Computed values

Formula & Symmetry & Case & Theory & Result \\
\hline
ordered Ga$_{0.125}$Al$_{0.875}$N & No. 8 & substitutional Mo on the Al site, atomically ordered alloy, substitution at the 4b Wyckoff site, 4 neighbouring N atoms, average site–N distance 1.89 Å & DD-RSH-CAM & nearest-neighbour Mo–N distance, charge state 0 2.04 angstrom; magnitude of the Mo displacement from its lattice site for defect charge 0 0.11 angstrom; nearest-neighbour Mo–N distance, charge state -1 2.10 angstrom; magnitude of the Mo displacement from its lattice site for defect charge -1 0.13 angstrom; nearest-neighbour Mo–N distance, charge state -2 2.17 angstrom; magnitude of the Mo displacement from its lattice site for defect charge -2 0.19 angstrom \\
ordered Sc$_{0.125}$Al$_{0.875}$N & No. 8 & substitutional Mo on the Al site, ordered alloy, Wyckoff position 2a, coordinated by 4 N at an average distance of 1.91 Å & DFT-HSE06 & nearest-neighbour Mo–N distance, charge state +3 1.83 angstrom; magnitude of the Mo displacement from its lattice site for defect charge +3 0.04 angstrom; nearest-neighbour Mo–N distance, charge state +2 1.89 angstrom; magnitude of the Mo displacement from its lattice site for defect charge +2 0.13 angstrom; nearest-neighbour Mo–N distance, charge state +1 1.94 angstrom; magnitude of the Mo displacement from its lattice site for defect charge +1 0.27 angstrom \\
YAl3N4 & Cm & Mo on Al's site, an ordered alloy, on the 2a site with 4 N neighbours at a mean 1.95 Å & DFT-HSE06 & nearest-neighbour Mo–N distance, charge state 0 1.92 angstrom; magnitude of the Mo displacement from its lattice site for defect charge 0 0.19 angstrom; nearest-neighbour Mo–N distance, charge state -1 1.99 angstrom; magnitude of the Mo displacement from its lattice site for defect charge -1 0.24 angstrom \\